First-principles data

Crystal  Space group  Method  Remark  ΔH_mix relative to CdNSe3 (R-3) and CdNS3 (R-3) [meV/atom]
CdNSe2S  P-1  vdW-DF-cx  doubtful: it includes the strain energy of another functional's geometry  -7.591
Cd2N2Se3S3  P1  vdW-DF-cx  doubtful: it includes the strain energy of another functional's geometry  -4.854